Simulation summary

| crystal | space group | system | functional | result |
|---|---|---|---|---|
| CsO3Cl | Pmn21 | +4.5% biaxial strain in the (100) plane | HSE06@PBE | calculated Eg^dir 7.111 eV |
| Mn2AlSb | P21 | -0.8% biaxial strain in the (100) plane | PET-OMat-S (machine-learned potential) | volume per atom 15.5 A^3/atom |
| platinum disulfide | - | nanosheet, +4.8% biaxial strain in its plane | DFT (PBE) | minimum optical phonon frequency ω_min at the Γ point (imaginary modes negative) 264.5 cm-1 |
| Li2IrOsO6 | R-3 | -3% biaxial strain in the (0001) plane | DFT (LDA) | electronic density of states near the Fermi level (within about 0.2 eV) 0.432 states/eV per atom |